DFT results

formula, space group, case, method, remark, result
SbSc2Se, Pmmn, -, DFT-PBEsol, -, volume 22.5 Å³/atom
As3Ga5NP, Cm, at a pressure of 2 GPa, DFT-HSE06, -, longest distance from N to its first shell of neighbours 2.140 Å; change in volume -2.160 %
AmClO, -, 2D sheet, DFT-PBEsol, -, lowest optical phonon at the zone centre (negative if imaginary) 70.90 cm⁻¹
Ti5Mo intermetallic, P-3m1, -, DFT-HSE06, -, calculated band gap 0.00 eV
AlP, F-43m, on the lattice of AlAs, DFT-r2SCAN, -, mean electron effective mass 0.34 m_e
Co4Cu3, I4/mmm, -, PET-OMat-S (machine-learned potential), -, lowest optical phonon at the zone centre (negative if imaginary) 83.95 cm⁻¹
hafnium telluride (Hf2Te), C2/m, +3% isotropic strain within the (001) plane, DFT-HSE06, -, calculated band gap 0.00 eV
AuSnSb, F-43m, -, r²SCAN+D3(BJ), doubtful, density of states within about 0.2 eV of the Fermi level 0.291 states/eV per atom